Within hybrid DFT (HSE06), ZrSiC$_2$ (space group P3m1, #156) is found to have a calculated band gap E$_g$ of 1.50 eV. MnCaBrCl$_5$ (space group P1, #1) was studied in evGW0@r2SCAN, where its calculated band gap E$_g$ equals 3.58 eV. Sn$_4$Cs$_4$BrCl$_{11}$ (space group Pm, #6) was studied in rev-vdW-DF2, where its calculated band gap E$_g$ equals 2.68 eV. Within hybrid DFT (HSE06), Sn$_2$Zn$_2$Se$_3$Te (space group Cm, #8) (remark: doubtful: it relaxed to a cell whose proportions differ from the given one's by over 8%) is found to have a calculated band gap E$_g$ of 1.37 eV. Within HSE12s, As3PSe6 (space group Pm) (on the lattice of As3PTe6) is found to have a calculated band gap E$_g$ of 0.60 eV. Within r2SCAN+D3(BJ), NbP2 (space group C2/m) is found to have a calculated band gap E$_g$ of 0.00 eV. InSrNaF$_6$ (space group P312, #149) (at p = 5 GPa) was studied in hybrid DFT (HSE06), where its calculated band gap E$_g$ equals 7.97 eV. Sn$_2$ZrS$_3$Se$_3$ (space group P3m1, #156) ((0001) in-plane biaxial strain of -1%) was studied in r2SCAN+D3(BJ), where its calculated band gap E$_g$ equals 0.65 eV. Within HSE06+D3, TiSb2O6F2 (space group P-3) is found to have a calculated band gap E$_g$ of 4.56 eV. Na$_2$KPOS$_3$ (space group Cm, #8) (+4.5% biaxial strain in (001), no Poisson relaxation) was studied in hybrid DFT (HSE06), where its calculated band gap E$_g$ equals 3.96 eV. Within hybrid DFT (HSE06), In$_3$NAs$_2$ (space group P3m1, #156) is found to have a calculated band gap E$_g$ of 0.00 eV. Within HISS, Ta3N (space group P-6m2) is found to have a calculated band gap E$_g$ of 0.00 eV. CuMg$_2$Pt$_3$ (space group P$\bar{3}$m1, #164) was studied in hybrid DFT (HSE06), where its calculated band gap E$_g$ equals 0.00 eV. Mo$_2$SnWS$_8$ (space group P$\bar{6}$m2, #187) was studied in HISS, where its calculated band gap E$_g$ equals 0.62 eV. Ga$_2$InP$_3$ (space group I$\bar{4}$m2, #119) (at p = 2 GPa) was studied in hybrid DFT (HSE06), where its calculated band gap E$_g$ equals 2.18 eV. VNb$_8$ (space group I4/mmm, #139) was studied in DFT-PBEsol, where its calculated band gap E$_g$ equals 0.00 eV.